Simulation summary

RhAl3(110) (P4/mmm) (10.1 Å film) was studied in DFT-LDA (remark: doubtful: it includes the strain energy of another functional's geometry), where its surface energy per unit area equals 1.7 J m⁻².
GaAl3As3Sb(010) (Cm) (4.1 Å film) was studied in PET-OMAD-S (machine-learned potential), where its surface energy per unit area equals 0.6 J m⁻².
ZrTiO4(100) (Pmn21) (5.9 Å film) was studied in MACE-MPA-0 (machine-learned potential), where its surface energy per unit area equals 0.4 J m⁻².
Within GGA-PBEsol, the (10-10) surface of HfN (P63/mmc) (10.8 Å film) is found to have a surface energy per unit area of 2.4 J m⁻².
TiGeSi(110) (F222) (8.5 Å film) was studied in GGA-PBE, where its surface energy per unit area equals 1.8 J m⁻².
Within SevenNet-0 (machine-learned potential), Mg3Cd(111) (Pm-3m) (12.5 Å film) is found to have a surface energy per unit area of 0.5 J m⁻².
Within PET-OMat-S (machine-learned potential), rhombohedral Sb(0001) (18.4 Å film) is found to have a surface energy per unit area of 0.2 J m⁻².
NaSbTe2(11-20) (R-3m) (10.9 Å film) was studied in PET-OMat-S+D3(BJ) (machine-learned potential), where its surface energy per unit area equals 0.6 J m⁻².
YAuZn4(11-20) (P6/mmm) (6.6 Å film) was studied in PET-OMAD-S (machine-learned potential), where its surface energy per unit area equals 1.1 J m⁻².
Within SevenNet-l3i5 (machine-learned potential), PdNiGeSi(010) (Pmn21) (11.5 Å film) is found to have a surface energy per unit area of 1.0 J m⁻².
Within DFT-LDA, TiSi(100) (Cmmm) (3.6 Å film) is found to have a surface energy per unit area of 1.9 J m⁻².
PdPt5Ge3(010) (Amm2) (17.3 Å film) was studied in GGA-PBEsol, where its surface energy per unit area equals 1.6 J m⁻².
Within GGA-PBE, beta-Ga2Se3(010) (17.5 Å film) (remark: doubtful: it includes the strain energy of another functional's geometry) is found to have a surface energy per unit area of 0.3 J m⁻².
Within PET-OMat-S (machine-learned potential), GaP(110) (9.7 Å film) is found to have a surface energy per unit area of 0.7 J m⁻². Measurements on the (110) surface of GaP (F-43m) find a surface energy of 1.9 J/m² (zinc-blende, (110) face).
Within SevenNet-l3i5 (machine-learned potential), GaIn2NAs2(100) (I-4m2) (4.0 Å film) is found to have a surface energy per unit area of 0.4 J m⁻².
Within MACE-MPA-0 (machine-learned potential), the (010) surface of 2-MnP4 (P-1) (21.4 Å film) is found to have a surface energy per unit area of 0.8 J m⁻².